{"formula": "acetylacetone (enol) adsorbed on fluorinated bixbyite In2O3(111), with 3.4 bridging F per nm²", "case": "coverage 0.56 per nm², intact", "xc": "r²SCAN+rVV10", "remark": "at best metastable, as a reacted form is lower in r2SCAN+rVV10; a bond of the surface opens", "minimum O-In distance between adsorbate O and surface In [Å]": 2.31, "O-H(ads)···F hydrogen bond length (shortest, H···F) [Å]": 1.34, "largest change in O–H bond distance upon adsorption [Å]": 0.021, "largest change in C–O bond distance upon adsorption [Å]": 0.020}
{"formula": "H2O adsorbed at the bare (110) facet of InP", "case": "molecular adsorbate, areal density 0.68 nm⁻²", "xc": "r²SCAN+rVV10", "minimum O-In distance between adsorbate O and surface In [Å]": 2.35, "largest change in O–H bond distance upon adsorption [Å]": 0.017}